First-principles data

With PBEsol, we obtain for ordered Sn<sub>0.5</sub>Ge<sub>0.25</sub>Si<sub>0.25</sub>O<sub>2</sub> (I-4) (+1.6% equibiaxial strain in (110)) (remark: doubtful) a direction-averaged hole mass m<sub>h</sub> (harmonic mean) of 0.984 m0.
With PBEsol, we obtain for LaYAl2O6 (Imm2) (-1.5% uniaxial strain along [001]) a volume of 10.4 Å3/atom.
With PBEsol, we obtain for Cd3HgS3Se (Pm) (-1.5% uniaxial strain along [001]) a maximum distance from Hg to its first-shell neighbors of 2.628 Å and an average transverse strain of 0.543 %.
Calculations on KLaZr<sub>2</sub>O<sub>6</sub> (Pmma) (-0.75% equibiaxial strain in (001)) with PBE yield a theoretical band gap of 3.40 eV.